- ordered InSe₀.₁₂₅S₀.₅Te₀.₃₇₅ (Cmm2, No. 35), uniaxial strain ε = -0.75% along [001]: GGA-PBEsol volume 26.9 Å³/atom
- L12 ZrIr₃ (Pm3̄m, No. 221), +1% biaxial strain parallel to (001), zero out-of-plane strain: PW91 computed band gap 0.00 eV